PBEsol on HSE06 geometries predicts that the complex formed by a Si antisite on the Hf site and a vacant O site in hafnon (hafnium(IV) silicate) (charge state +1, total spin 1/2, point group approx. Cs) (remark: this charge is never the stable one) has a sum of Hf atomic spin populations of 0.08 electrons, a sum of O atomic spin populations of 0.35 electrons and a sum of Si atomic spin populations of 0.57 electrons. DD-PBE0 on HSE06 geometries predicts that Si on Hf's site next to Ta on Hf's site in HfO2 (Pca21) (charge -2, spin 1/2, about C1 symmetry) (remark: the electron may be partly the host's own) has a sum of Hf atomic spin populations of 0.07 electrons, a sum of O atomic spin populations of 0.22 electrons, a sum of Si atomic spin populations of 0.00 electrons and a sum of Ta atomic spin populations of 0.71 electrons.